Computed values

Crystal	Space group	Case	observed	Functional	Remark	Result
trigonal Ga6As5Sb	P3m1, No. 156	neutral oxygen interstitial, 36-atom supercell, elemental reference states	-	r2SCAN+D4	doubtful: it includes the strain energy of another functional's geometry	formation energy -1.4 eV
triclinic CsRbLi2SiO4	P-1, No. 2	-	-	r²SCAN	-	mean distance from Cs to its 5 nearest neighbours 3.084 Å
Y6BiSe5	C2/m	(010) surface, 12.3 Å film	-	BEEF-vdW	-	density of states within about 0.2 eV of the Fermi level 0.514 states/eV per atom
monoclinic Y8C4Bi	C2/m, No. 12	(110) slab, 3.5 Å thin film	-	optB88-vdW	-	density of states within about 0.2 eV of the Fermi level 0.821 states/eV per atom
tetragonal CrRu2Zn	P4/mmm, No. 123	(110) slab, 4.1 Å thin film	-	r²SCAN	-	surface energy 2.4 J/m²
hexagonal Sc6RuTeSe	P-6, No. 174	-	-	r²SCAN	-	volume 21 Å³ per atom
ScPtAu	I4mm	Ti substituting for Sc, 20% Ti	-	r2SCAN+D3(BJ)	-	density of states within about 0.4 eV of the Fermi level 0.430 states/eV per atom
trigonal Hf2TaS3Se3	P3m1, No. 156	neutral selenium vacancy (site 3 of 3), periodic cell with 36 atoms	-	v2-sregTM	-	density of states within about 0.4 eV of the Fermi level 0.387 states/eV per atom
cubic MgLa7	Fm-3m, No. 225	-	-	HISS	-	density of states within about 0.4 eV of the Fermi level 0.995 states/eV per atom
rhombohedral Sc4IrCu2In	R-3m, No. 166	(11-20) slab, 4.6 Å thin film	-	GGA-PBEsol	-	surface energy 1.3 J/m²
orthorhombic Cd8S2O3SeTe2	Pmm2, No. 25	-	-	r²SCAN	-	formation energy -0.8 eV per atom
Ta3Mo2Rh	-	(010) film, about 13 Å thick ({110} on the underlying cubic axes), with W for the outermost Mo	-	HSE	-	density of states within about 0.2 eV of the Fermi level 0.553 states/eV per atom
monoclinic W5Mo7	C2/m, No. 12	(100) slab, 20.0 Å thin film	-	HSE	-	density of states within about 0.2 eV of the Fermi level 0.456 states/eV per atom
orthorhombic CaNbO3	Pnma, No. 62	(001) slab, 10.9 Å thin film	-	GGA-PBEsol	-	work function 2.7 eV
cubic ScAuAgGa	F-43m, No. 216	-	-	HSE	-	density of states within about 0.2 eV of the Fermi level 0.283 states/eV per atom; mean Fermi velocity 7.853 10⁵ m/s
orthorhombic La5Ru2Ga	Fmmm, No. 69	calcium substituting for lanthanum (site 1 of 3), sublattice concentration 1/20	-	MS-B86bl	doubtful: it includes the strain energy of another functional's geometry	substitution energy 0.6 eV
tetragonal CuInTe2	I-42d, No. 122	-	band gap 0.95 eV (chalcopyrite, 298 K)	r2SCAN0	-	computed widest gap near the Fermi level 1.855 eV; computed gap between filled and empty levels 1.855 eV
tetragonal Ir3Ni4	I4/mmm, No. 139	neutral nitrogen interstitial, periodic cell with 35 atoms	-	GGA-PBEsol	-	density of states within about 0.4 eV of the Fermi level 1.412 states/eV per atom
LaIrAl	P-62m	-	-	r²SCAN	-	lattice constant a 7.111 Å; lattice constant c 4.300 Å
rhombohedral CdHgO2	R-3m, No. 166	(11-20) slab, 7.0 Å thin film	-	HSE	-	mean distance to the nearest neighbour 2.036 Å; distance between the film's outermost nuclei 5.442 Å; shortest distance between two atoms 1.973 Å
hexagonal SrIn5	P6/mmm, No. 191	(10-10) slab, 9.0 Å thin film	-	r2SCAN+rVV10	-	work function 3.9 eV
Na16Ba6N	Im-3m	neutral Ba vacancy, 46-atom cell	-	r²SCAN	-	mean outward shift of the defect site's first shell of neighbours 0.419 Å; largest shift of a host atom 0.419 Å
orthorhombic Nb2Ni2GeSi	Pmc2_1, No. 26	(010) slab, 7.1 Å thin film	-	r2SCAN+rVV10	-	surface energy 2.7 J/m²
RhPt3	I4/mmm	(100) surface, 7.8 Å film	-	WC	doubtful: it includes the strain energy of another functional's geometry	surface energy 2.5 J/m²
rhombohedral CuGePSe	R3m, No. 160	bismuth substituting for selenium, sublattice concentration 1/13	-	SevenNet-0 (machine-learned potential)	-	substitution energy 1.1 eV
tetragonal Sc3AgIn2	P4/mmm, No. 123	-	-	LDA	-	density of states within about 0.2 eV of the Fermi level 0.851 states/eV per atom
trigonal SrMg2As2	P-3m1, No. 164	(10-11) slab, 13.5 Å thin film	-	rSCAN	-	ionization energy 4.0 eV
tetragonal ScTa2VRu4	P4/mmm, No. 123	-	-	PET-OMat-S (machine-learned potential)	-	volume 15 Å³ per atom
Ag3Al	C2/m	(100) surface, 8.0 Å film	-	LDA	doubtful: it includes the strain energy of another functional's geometry	surface energy 1.3 J/m²
tetragonal LaNi2Si2	P4/nmm, No. 129	(100) slab, 6.1 Å thin film	-	r²SCAN	-	density of states within about 0.2 eV of the Fermi level 0.615 states/eV per atom
trigonal In4P2AsSb	P3m1, No. 156	(11-20) slab, 8.6 Å thin film	-	HISS	-	electron affinity 3.6 eV
monoclinic TiV3C2As2	Cm, No. 8	-	-	r²SCAN	doubtful: the average over energy may be far from the value at the Fermi level itself, and can even change the other way	density of states within about 0.4 eV of the Fermi level 0.417 states/eV per atom